DFT results

When substitutional aluminum (Al_Ga) with additional fluorine near the a-Al₂O₃/a-InGaZnO₄ heterointerface (d_int = 2.2 Å (in a-InGaZnO₄, from interface #1)) is calculated with HISS (remark: one site in one model; an unsure charge correction; not checked against measurements), the binding energy (positive if bound) relative to a free F atom (Fermi level at the CBM of amorphous InGaZnO4) is 4.25 eV.